Cs₂Rb₂KCuSb₂ (space group R-3m, rhombohedral), -1% (10-10) biaxial strain by PBEsol (remark: doubtful) → hole mass (harmonic mean over directions) 1.325 m_e
K₂AgAuTe₂ (space group C2/m, monoclinic) by PBEsol → hole mass (harmonic mean over directions) 0.587 m_e
Sn₂BiNbO₆ (space group R3, rhombohedral) by r2SCAN+rVV10 → hole mass (harmonic mean over directions) 0.597 m_e
C₆Al₂Cl₁₀N₂S₄ (space group P-1, triclinic), [001] axis strained uniaxially by +1% by r2SCAN+D3(BJ) (remark: doubtful) → hole mass (harmonic mean over directions) 3.276 m_e
PbCdSn₂SeS₃ (space group Cm, monoclinic) by r2SCAN → hole mass (harmonic mean over directions) 0.214 m_e
SrRuTeO₆ (space group P312, trigonal) by r2SCAN → hole mass (harmonic mean over directions) 1.837 m_e, shear modulus (Hill average) 46.02 GPa, Young's modulus (Hill average) 120.4 GPa, elastic constant C11 231.2 GPa, elastic constant C12 122.5 GPa, elastic constant C13 56.70 GPa
MgLa₂SiO₆ (space group R-3, rhombohedral), -1.2% (0001) biaxial strain by PBEsol → hole mass (harmonic mean over directions) 1.730 m_e, energy relative to the unstrained cell 3.932 meV/atom, mean in-plane stress, positive in tension -4.547 GPa
Zn8SeTe7 (space group Pmm2) by PBEsol → hole mass (harmonic mean over directions) 0.206 m_e, shear modulus (Hill average) 24.58 GPa, Young's modulus (Hill average) 63.66 GPa, Poisson's ratio (Hill average) 0.295, longitudinal speed of sound in a polycrystal 3.848 km/s